Calculated properties

- C18H10Cl2O2S2 [#2]: r²SCAN+rVV10 heat of formation -0.10 eV atom⁻¹
- sodium magnesium iridium hydride (NaMgIrH6) [#215]: DFT-r2SCAN heat of formation -0.47 eV atom⁻¹
- PdPt9Al2 [P4/mmm]: DFT-r2SCAN heat of formation -0.49 eV atom⁻¹
- lanthanum rhodium antimonide (LaRh3Sb2) [#12]: DFT-r2SCAN heat of formation -0.82 eV atom⁻¹
- thallium technetium fluoride (TlTcF6) [#166]: DFT-r2SCAN heat of formation -2.30 eV atom⁻¹
- La8GeAs5 [I-4]: r²SCAN+rVV10 heat of formation -1.46 eV atom⁻¹
- rubidium strontium calcium chloride (Rb3SrCa2Cl9) [#164]: r²SCAN+rVV10 heat of formation -2.61 eV atom⁻¹
- yttrium nickel arsenide (YNi4As2) [#166]: DFT-r2SCAN heat of formation -0.59 eV atom⁻¹
- potassium europium mercury antimonide (KEuHgSb) [#216]: r²SCAN+rVV10 heat of formation -0.74 eV atom⁻¹
- tantalum iron boride (TaFeB2) [#62]: DFT-r2SCAN heat of formation -0.59 eV atom⁻¹
- cesium lanthanum cadmium sulfide (CsLaCdS3) [#63]: r²SCAN+rVV10 heat of formation -1.72 eV atom⁻¹
- ordered Sc2Mg0.5Zn0.5Ir [#166]: DFT-r2SCAN heat of formation -0.70 eV atom⁻¹
- In(SeH)Se [#9]: r²SCAN+rVV10 heat of formation -0.42 eV atom⁻¹
- C11H11Br2N2Sb [#11]: r²SCAN+rVV10 heat of formation -0.09 eV atom⁻¹
- Cm2SiBr2 [#164]: r²SCAN+rVV10 heat of formation -1.42 eV atom⁻¹
- rubidium potassium thallium bromide (Rb4KTl3Br8) [#166]: r²SCAN+rVV10 heat of formation -1.58 eV atom⁻¹
- cobalt tantalum telluride (Co2TaTe3) [#11]: r²SCAN+rVV10 heat of formation -0.24 eV atom⁻¹
- ordered K0.5Na0.5BiCl4 [#10]: r²SCAN+rVV10 heat of formation -1.53 eV atom⁻¹
- Ba-Ag-In compound Ba6AgIn5 [#65]: DFT-r2SCAN heat of formation -0.47 eV atom⁻¹
- AgNiCl2F3 [#15]: r²SCAN+U heat of formation -1.23 eV atom⁻¹
- Ba4AgSb3O12 [#229]: DFT-r2SCAN heat of formation -2.19 eV atom⁻¹
- tantalum tungsten oxide (TaWO4) [#65]: r²SCAN+U heat of formation -2.54 eV atom⁻¹
- Na5SbS4Br2 [#38]: r²SCAN+rVV10 heat of formation -1.19 eV atom⁻¹
- lanthanum rhodium gallium silicide (LaRh2GaSi) [#129]: DFT-r2SCAN heat of formation -1.02 eV atom⁻¹